Computed values

We ran DFT (r2SCAN) on Hf3CuBi [C2/m] and found that its interband ε$_{2}$ at 0.5 eV is 60, its interband ε$_{2}$ at 0.75 eV is 36, its interband ε$_{2}$ at 1 eV is 29, its interband ε$_{2}$ at 1.25 eV is 27, its interband ε$_{2}$ at 1.5 eV is 25 and its interband ε$_{2}$ at 2 eV is 20. When Sr$_{2}$GaPaO$_{6}$ [P2$_{1}$/c, No. 14] is calculated with DFT (r2SCAN), the energy separation between the two highest valence bands is 0.00 eV. When Sr$_{2}$Rh$_{3}$AuBi$_{4}$ [P$\bar{4}$m2, No. 115] is calculated with r2SCAN+rVV10, the reflectance at a wavelength of 450 nm is 31 %, the reflectance at a wavelength of 550 nm is 49 %, the reflectance at a wavelength of 633 nm is 53 % and the reflectance at a wavelength of 650 nm is 53 %. We ran r2SCAN+rVV10 on P2S7 [P-1] and found that its bulk elastic modulus is 13 GPa. We ran DFT (r2SCAN) on VPt$_{4}$ [I4/m, No. 87] and found that its elastic constant C$_{16}$ is -30.3 GPa. When La5Fe2B6 [R-3m] is calculated with DFT (r2SCAN), the max. atomic-sphere spin moment m$_{s}$ is 1.93 Bohr magnetons. We ran hybrid DFT (HSE06) on BiInCl$_{4}$ [C2/c, No. 15] and found that its theoretical minimum direct band gap is 3.19 eV, its theoretical band gap including spin-orbit coupling is 2.32 eV and its theoretical smallest same-k valence-to-conduction gap with SOC is 2.50 eV. When HfNbSi2 [Pmc21] is calculated with DFT (r2SCAN), the worst-axis ρ$_{0λ}$ is 22.4 ×10⁻¹⁶ Ω m².